First-principles data

α-aluminum(III) oxide in R$\bar{3}$c, No. 167, Cu$_{i}$, charge +3, spin 1, about S6 symmetry, nucleus: Al with 6 O at 1.80 to 1.98 Å, 2.28 Å from the atom with the most spin, mean of 2 alike | HSE (remark: the isotropic part lacks core polarization) | ²⁷Al Fermi contact coupling A$_{iso}$: -5.84 MHz | axial part b of the aluminum-27 hyperfine interaction (A∥ = A$_{iso}$ + 2b): 0.63 MHz
w-aluminium nitride, v$_{Al}$, charge -1, spin 1, about Cs symmetry, nucleus: Al with 4 N at 1.87 to 1.93 Å, 1.87 Å from the atom with the most spin, mean of 2 alike | PBEsol on HSE06 geometries (remark: the isotropic part lacks core polarization) | ²⁷Al Fermi contact coupling A$_{iso}$: -10.5 MHz | axial part b of the aluminum-27 hyperfine interaction (A∥ = A$_{iso}$ + 2b): 0.40 MHz